First-principles data

Q: What does rSCAN give for TaNbO5 (I4mm) (remark: doubtful: it includes the strain energy of another functional's geometry)?
A: The formation energy per atom is -2.87 eV/atom.